compound; space group; functional; result
trigonal lithium aluminum telluride (LiAlTe₂); P3̄m1; AM05; directional harmonic mean hole mass ⟨1/mh*⟩⁻¹ 0.337 m_e
monoclinic Na₂Be₂AsP; C2/m; r²SCAN; "directional harmonic mean hole mass ⟨1/mh*⟩⁻¹ 0.381 m_e; maximum phonon frequency at Γ (simulation cell) 642.8 cm⁻¹; ΔE_mix vs. P63/mmc NaBeP and P63/mmc NaBeAs 2.682 meV per atom"
monoclinic CuCdGaS₃ (copper cadmium gallium sulfide); Cm; GGA-PBEsol; Debye characteristic temperature from elastic data 298.8 K
SnPtS3Te; P3m1; r2SCAN+D3(BJ); "density 6.511 g/cm^3; mean nearest-neighbor separation 2.550 Å; cell parameter a 3.727 Å; length of lattice vector c 11.40 Å; average distance from the Sn site to its 6 nearest neighbors 2.590 Å"